Simulation summary

| Crystal | Space group | System | Theory | Remark | Result |
|---|---|---|---|---|---|
| alpha-Al2O3 | R-3c | Hf dopant on an Al site adjacent to a La dopant on an Al site | DFT-r2SCAN | some electrons of Hf_Al–La_Al(-2) may be the host's own; the host may rearrange around Hf_Al–La_Al(-2); some electrons of Hf_Al(-2) may be the host's own | binding energy (positive if they attract) (Hf_Al(-2) + La_Al(0) → Hf_Al–La_Al(-2)) 0.85 eV |
| monoclinic Ga2O3 | - | Li dopant on a Ga site adjacent to a S dopant on an O site | DFT-HSE06 | Li_Ga–S_O(+6) may not be converged; S_O(+4) may not be converged; the host may rearrange around S_O(+4) | binding energy (positive if they attract) (Fermi level at the host's own trapped hole's level) 6.09 eV |
| (010)-oriented K2MnS2 surface | Ibam | outermost layer K, subsurface S | r²SCAN+rVV10 | - | empty surface states below conduction bottom 0.28 eV; tensile surface stress averaged over directions 0.4 N/m |
| 2H-MoSSe | - | F dopant on a Se site | r²SCAN+rVV10 with HSE06 band edges | - | unpaired electrons (charge +1) 0.00; unpaired electrons (charge 0) 1; unpaired electrons (charge -1) 0.00 |
| HgMg3S4 | P-43m | Cr dopant on a Mg site | r²SCAN with HSE06 band edges | further charges may be stable | emission width at 300 K (hole capture at charge 0) 0.41 eV |
| BiCa2O6V | Cmc2_1 | N dopant on an O site, Wyck. 4a, frac. coords. 0 0.05 0.32, most defect-favoring growth limit | r²SCAN with HSE06 band edges | - | formation energy with Fermi level in mid gap 2.50 eV |
| Ca2O7V2 | C2/m | Mo dopant on a vanadium site | r²SCAN with HSE06 band edges | - | emission width at 300 K (hole capture at charge 0) 0.56 eV |
| LaC6N9 | Cmcm | neutral N vacancy, site 8f at 0 0.34 0.01, N-rich | DFT-r2SCAN | - | unrelaxed formation energy 3.52 eV; change of net moment 1 μB |
| (111)-oriented B2 CdPr surface | - | outermost layer Cd, subsurface Pr and, on the other side, outermost layer Pr, subsurface Cd | DFT-r2SCAN | - | mean surface energy 0.99 J/m²; mean tensile surface stress averaged over directions 0.6 N/m |
| Ho3S6Tb | P2_1/m | S self-interstitial, in the growth environment that most promotes this defect | r²SCAN with HSE06 band edges | further charges may be stable | formation energy with Fermi level at valence band top (charge 0) 1.28 eV; formation energy with Fermi level at valence band top (charge -1) 3.61 eV; formation energy with Fermi level at valence band top (charge -2) 5.41 eV |
| In4O9Sc2 | P-3c1 | Sc self-interstitial | r²SCAN with HSE06 band edges | further charges may be stable | transition level above valence band (+3/+2) 3.24 eV; transition level below conduction band (+3/+2) 0.77 eV |
| (110)-oriented As2CdGeK surface | P-1 | outermost layer Cd, subsurface As | r²SCAN+rVV10 | - | outer atoms move out from slab middle (Cd) -0.20 Å |
| Ca0.9Sr0.1Ni4O8 | R-3m | disordered solid solution | r²SCAN+U | - | volume 12.0 Å³ per atom |
| antifluorite Na2S | - | P dopant on a S site, in the growth environment that most promotes this defect | r²SCAN with HSE06 band edges | - | formation energy with Fermi level in mid gap 1.05 eV |
| (111)-oriented MoO4Zn surface | P2/c | outermost layer O, subsurface O, from the bulk band edges | DFT-r2SCAN | - | electron affinity 5.33 eV |
| (010)-oriented Ga4O9Sr3 surface | P-1 | outermost layer Sr, subsurface O, from the bulk band edges | DFT-HSE06 | - | electron affinity 1.10 eV |